First-principles data

KGa<sub>3</sub> in Fm-3m by DFT (PBEsol) (remark: doubtful) → density of states within about 0.4 eV of the Fermi level 0.287 states/eV per atom
NaS<sub>2</sub> in I-42d by DFT (PBE) → lattice constant a 9.687 Å, lattice constant c 11.94 Å; vs measured: a = 9.596, c = 11.788 Å (tetragonal)
Co3Pd2 in I4/mmm, (110) surface, 3.7 Å film by DFT (PBE) → net magnetic moment 1.3 μB/atom
Pt<sub>3</sub>SSe<sub>3</sub>Te<sub>2</sub> in P3m1 by PBE+D3(BJ) → lattice constant a 3.844 Å, lattice constant c 14.62 Å
CdCoF<sub>4</sub> in Cmmm, (010) surface plane, 3.5-Å-thick slab by DFT (PBEsol) → work function 5.1 eV
Na<sub>2</sub>ReI<sub>6</sub>, two-dimensional crystal by HSE06 hybrid DFT → net magnetic moment 0.3 μB/atom
Sc2O3, (0001) film, about 7 Å thick, with Se for the outermost O by DFT (PBE) → work function 4.8 eV
Cd<sub>2</sub>Zn<sub>5</sub>O<sub>7</sub> in R3m, neutral vacancy on the Zn sublattice (V<sub>Zn</sub>) (site 2 of 5), relative to the pure elements, supercell of 42 atoms by MACE-MPA-0 (machine-learned potential) → formation energy 5.1 eV
ordered Ta<sub>0.5</sub>Nb<sub>0.5</sub>Al<sub>3</sub> in C2/m, substitutional Hg on the Al site (Hg<sub>Al</sub>) (next to 8 Al, 1 Nb and 3 Ta), substitution level 1/18 by DFT (PBEsol) → lattice constant a 9.448 Å, lattice constant b 3.837 Å, lattice constant c 7.673 Å, mean distance from the doped site to its 12 nearest neighbours 2.858 Å, change in volume per atom 1.434 %
AgCuI2 in P21/m, sheet, 1 layer by PBE+D3(BJ) (remark: doubtful) → height between the outermost atoms 3.743 Å, lattice constant a 4.125 Å
ordered Sn<sub>0.375</sub>Si<sub>0.125</sub>Ge<sub>0.5</sub> in P-43m by DFT-LDA → density of states within about 0.4 eV of the Fermi level 0.074 states/eV per atom
clausthalite (PbSe) by r2SCAN meta-GGA → bulk modulus 51 GPa; vs measured: bulk modulus = 50 GPa